Formula	Symmetry	Case	Functional	Remark	Result
TaNbMo2S8	Pmm2	-	HSEsol	-	density of states within about 0.4 eV of the Fermi level 0.269 states/eV per atom
AgGa2Al5	C2/m	-	HISS	-	density of states within about 0.4 eV of the Fermi level 0.283 states/eV per atom
Ir4NiCuGa2	P4/mmm	-	PBEsol	-	density of states within about 0.4 eV of the Fermi level 0.897 states/eV per atom; spin polarisation near the Fermi level -6.62 %; largest spin moment on one atom 0.697 μB
Ge15C	P1	-	TPSS	-	density of states within about 0.4 eV of the Fermi level 0.076 states/eV per atom
Ce4Cu3PtIn2	Amm2	-	r2SCAN	doubtful: the average over energy may be far from the value at the Fermi level itself, and can even change the other way	density of states within about 0.4 eV of the Fermi level 3.418 states/eV per atom
Mg3Y3PdGa2	P31m	neutral Pd-on-Mg antisite, 27-atom supercell	r2SCAN	-	density of states within about 0.4 eV of the Fermi level 0.730 states/eV per atom
Ir2Ga	P2/m	Pd incorporated on the Ir sublattice (next to 6 Ga and 7 Ir), site fraction 1/16	vdW-DF2	-	density of states within about 0.4 eV of the Fermi level 0.562 states/eV per atom
Cu2Al3	P-3m1	Ta substituting for Cu, 1 in 18	LDA (VWN)	-	density of states within about 0.4 eV of the Fermi level 0.286 states/eV per atom
Zr4RhCu3	R-3m	neutral Zr vacancy (14-fold site), 32-atom cell	r2SCAN	-	density of states within about 0.4 eV of the Fermi level 0.797 states/eV per atom
Y3MgZnGa	Cm	-	BLYP	-	density of states within about 0.4 eV of the Fermi level 0.797 states/eV per atom
Sr16Cu15Pd	P-6m2	-	AM05	-	density of states within about 0.4 eV of the Fermi level 0.513 states/eV per atom
NbMo3S4Se4	P-6m2	I incorporated on the Se sublattice (next to 3 Nb), site fraction 1/16	r2SCAN+D3(BJ)	-	density of states within about 0.4 eV of the Fermi level 0.175 states/eV per atom